Calculated properties

[DFT-PBEsol] stannite copper manganese tin selenide, ε_biax = -1% in the (001) plane: cell volume per atom = 22.7 A^3/atom